TlLuBeF6 [P21/m, monoclinic]; r2SCAN shifted to the HSE06 gap with spin–orbit coupling; direct absorption edge (α = 1 μm⁻¹) 6.39 eV; calculated absorption edge offset above Eg 0.14 eV; direct absorption edge (α = 10 μm⁻¹) 6.39 eV; α_direct at λ = 589 nm 0.00 per μm; η_max of an ideal 0.5 μm thick solar cell (direct transitions only) 0.0 %
Ba3FeSbO7 [I4mm, tetragonal]; r2SCAN+U; Ba 5p orbital occupancy per atom 5.9; Ba 5p-band center vs. VBM (occupied states) -11.27 eV; Fe 3d orbital occupancy per atom 5.7; Fe 3d-band center vs. VBM (occupied states) -5.43 eV; Sb 5s orbital occupancy per atom 0.7; Sb 5s-band center vs. VBM (occupied states) -9.06 eV
CsBSe3 [Cc, monoclinic]; r2SCAN+rVV10; mh* (8° from a) 1.1 m_0; hole effective mass along [010] 1.2 m_0; effective mass of holes at 8° to the ab-plane normal 2.4 m_0
Ra2HgO2I2 [C2/m, monoclinic]; HSE06 hybrid DFT; calculated smallest valence-to-conduction band separation at the same k-point 4.36 eV; calculated Eg (with SOC) 3.93 eV; calculated lowest direct bandgap including spin-orbit interaction 4.01 eV